Calculated properties

At the PBE+D3(BJ) level, NbPBr in P6̄m2, no. 187 (on the lattice of NbPCl) shows a DOS within ~0.2 eV of EF of 0.431 states/eV per atom.
According to EAM (force field), WCu in R3̄m, no. 166 (-0.75% biaxial strain in the (0001) plane) has an atomic volume of 15.0 Å3/atom.
At the PBE0@PBE level, AlBNP in P6̄m2, no. 187 (+1% uniaxial strain along [11-20]) shows a calculated minimum direct band gap of 1.348 eV.
In the lab, Ga0.8In0.2As (alloy, F-43m) shows a band gap of 1.13 eV (film, 300 K, direct; epitaxial single crystal on (100) GaAs, n = 1e17-1e18 cm-3, electroreflectance). At the PBEsol level, InGa4As5 in I-4 shows a calculated band gap Eg of 0.23 eV.